Computed values

ferroelectric orthorhombic hafnium oxide, Mg(Hf)–Sr(Hf) center
functional: HSE06
remark: the host may rearrange around Mg_Hf–Sr_Hf(0)
defect magnetic moment μ in the q = 0 state: 0 Bohr magnetons